First-principles data

B solute at the Cu Σ5(310)[001] STGB (fcc), interstitial occupancy, solute areal density of 1.24×10¹⁴ cm⁻²
functional: r2SCAN meta-GGA
nearest-neighbour B–Cu spacing (minimum): 2.10 Å
Bader charge qB of the B impurity: -0.36 e
GB expansion along the plane normal, referenced to the clean GB: 0.06 Å